Simulation summary

Q: What does r2SCAN give for Ta4Nb5W (Amm2)?
A: The density ρ is 12.82 g/cm3, the average distance from each atom to its closest neighbor is 2.830 Å, the unit cell dimension a is 4.650 Å, the b-axis lattice constant is 4.650 Å, the c is 16.45 Å and the average bond length from W to its 8 closest atoms is 2.824 Å.

Q: What does r2SCAN give for Mg₃BeTe₄ (P-43m)?
A: The density ρ is 4.003 g/cm3, the average distance from each atom to its closest neighbor is 2.612 Å, the unit cell dimension a is 6.263 Å, the average bond length from Be to its 4 closest atoms is 2.506 Å and the average bond length from Mg to its 4 closest atoms is 2.788 Å.

Q: What does r2SCAN give for Zn₂YIn₃Ge₂N₈ (C2)?
A: The density ρ is 6.209 g/cm3, the average distance from each atom to its closest neighbor is 1.976 Å, the unit cell dimension a is 6.799 Å, the b-axis lattice constant is 9.498 Å, the c is 6.805 Å and the lattice angle β of the conventional cell is 90.07 deg.

Task: estimate the r2SCAN result for Mg₂Ni₁₀As₃P (C2).
Answer: density ρ 7.174 g/cm3, average distance from each atom to its closest neighbor 2.298 Å, unit cell dimension a 7.449 Å, b-axis lattice constant 8.960 Å, c 7.008 Å and lattice angle β of the conventional cell 118.1 deg

Task: estimate the PBEsol result for Rh₂Co₁₂NiPt (I4/mmm).
Answer: density ρ 10.82 g/cm3, average distance from each atom to its closest neighbor 2.467 Å, unit cell dimension a 5.024 Å, c 14.18 Å, average bond length from Pt to its 12 closest atoms 2.526 Å and average bond length from Ni to its 12 closest atoms 2.474 Å

Task: estimate the HSE06 result for KLiCdO₂ (C2/m).
Answer: density ρ 4.114 g/cm3, average distance from each atom to its closest neighbor 2.168 Å, unit cell dimension a 11.50 Å, b-axis lattice constant 3.570 Å, c 7.614 Å and lattice angle β of the conventional cell 100.4 deg

Q: What does r2SCAN give for Ba₂Mg₂PbGe (Imma)?
A: The density ρ is 5.285 g/cm3, the average distance from each atom to its closest neighbor is 3.123 Å, the unit cell dimension a is 6.836 Å, the b-axis lattice constant is 6.864 Å, the c is 16.15 Å and the average bond length from Pb to its 4 closest atoms is 3.037 Å.

Task: estimate the PBEsol result for MnPdNi₃ (C2).
Answer: density ρ 9.479 g/cm3, average distance from each atom to its closest neighbor 2.459 Å and average bond length from Mn to its 12 closest atoms 2.590 Å